compound  space group  theory  result
Cu3Ag4  I4/mmm  r2SCAN meta-GGA  electrons per atom (filled shells, Cu 3d) 9.8; band centre from the Fermi level (filled shells, Cu 3d) -2.67 eV; electrons per atom (filled shells, Ag 4d) 9.9; band centre from the Fermi level (filled shells, Ag 4d) -4.99 eV
Mo5TiSi2  P-4m2  r2SCAN meta-GGA  permittivity at 633 nm (ε1) 9.3; permittivity at 633 nm (ε2) 35
Er2BaSi3O10  P21/m  r2SCAN meta-GGA  mean Bader charge (Ba) 1.67 e; mean Bader charge (Er) 2.27 e; mean Bader charge (Si) 3.32 e; mean Bader charge (O) -1.62 e
Sn3Cu2La2  Cmcm  r2SCAN meta-GGA  electrons per atom (filled shells, La 5d) 2.3; band centre from the Fermi level (filled shells, La 5d) -2.38 eV; electrons per atom (filled shells, La 4f) 0.2; band centre from the Fermi level (filled shells, La 4f) -1.77 eV; electrons per atom (filled shells, Cu 3d) 9.8; band centre from the Fermi level (filled shells, Cu 3d) -3.15 eV
TlMgSb  Pnma  r²SCAN+rVV10  mean electron mass 0.19 electron masses
Aurivillius-phase W2Bi2O9  Pbcn  r2SCAN meta-GGA  shear modulus 52.3 GPa; Young's modulus 125 GPa; Poisson ratio 0.20; density 8.73 g/cm³; hydrostatic bulk modulus 67.7 GPa; universal anisotropy index 0.20
TiTaNi  Fmmm  r2SCAN meta-GGA  colour CIELAB (L*) 82; colour CIELAB (a*) 2; colour CIELAB (b*) 5; colour CIELAB (C*) 6
AuGeBi  C2  r²SCAN+rVV10  states at the Fermi level 0.13 per eV per atom
Sn3Ga4MgBa2  P-4m2  r2SCAN meta-GGA  absorption of a small sphere in water (400 to 700 nm) 13 μm²/μm³; absorption of a small sphere in water (700 to 1350 nm) 4.4 μm²/μm³
Ta2WTe2Se4  P3m1  r²SCAN+rVV10  sizes of spin moments (with spin-orbit coupling, Ta) 0.31 μB; net spin moment (with spin-orbit coupling) 1.18 μB per formula unit
Al3RhNi2  P4/mmm  r2SCAN meta-GGA  mean Bader basin volume (Ni) 17.6 Å³; mean Bader basin volume (Rh) 21.5 Å³; mean Bader basin volume (Al) 5.6 Å³
ReK5O6  C2/m  r²SCAN shifted to the HSE06 gap  refractive index at 589 nm (along b) 1.98; refractive index at 589 nm (at 5° from a) 1.98; refractive index at 589 nm (nearly perpendicular to the ab plane) 2.00